Computed values

We ran PET-OMat-S (machine-learned potential) on the platinum iridium silicide Pt3IrSi4 [Cm] and found that its bulk modulus K is 189 GPa.
We ran MACE-MPA-0 (machine-learned potential) on Ti3Ni3GeSi2 [P-6] and found that its bulk modulus K is 167 GPa.
When the cesium rubidium tin iodide CsRbSnI6 [F-43m] is calculated with PET-OMat-S (machine-learned potential), the bulk modulus K is 10 GPa.
We ran DFT (PBE) on the magnesium cadmium zinc oxide MgCdZn2O4 [Pm] and found that its bulk modulus K is 114 GPa.
When the sodium indium fluoride NaInF4 [R-3m] is calculated with SevenNet-0 (machine-learned potential), the bulk modulus K is 58 GPa.
We ran DFT (PBEsol) on ordered PbS0.75Se0.25 [Pmmm] and found that its bulk modulus K is 58 GPa.
When CdI2-type magnesium chloride is calculated with PBE+D3(BJ), the bulk modulus K is 22 GPa.
We ran PET-MAD-S 1.6 (machine-learned potential) on ordered In0.6Ga0.4P [Imm2] and found that its bulk modulus K is 69 GPa.
We ran DFT-LDA on GeSi3 [C2/m] and found that its bulk modulus K is 91 GPa.
When In2CO [P3m1] is calculated with DFT (PBE), the bulk modulus K is 96 GPa.
When manganese metastannate [R32] is calculated with SevenNet-l3i5 (machine-learned potential) (remark: not the ground state), the bulk modulus K is 143 GPa. Experimentally, MnSnO3 (perovskite, Pnma) has a bulk modulus of 196 GPa (high-pressure phase, extrapolated to zero pressure, diamond-anvil powder XRD).
We ran PET-OMAD-S (machine-learned potential) on Ta3NbP4 [C2] and found that its bulk modulus K is 196 GPa.
When Ga4As3P [P-43m] is calculated with DFT (PBE), the bulk modulus K is 65 GPa.
We ran MACE-MPA-0+D3(BJ) (machine-learned potential) on Hf3Ti3N4O6 [Amm2] and found that its bulk modulus K is 167 GPa.
We ran PET-MAD-S 1.6 (machine-learned potential) on WMoB4 [R3m] and found that its bulk modulus K is 255 GPa.
We ran SevenNet-l3i5 (machine-learned potential) on the yttrium silver fluoride YAgF4 [R-3m] and found that its bulk modulus K is 67 GPa.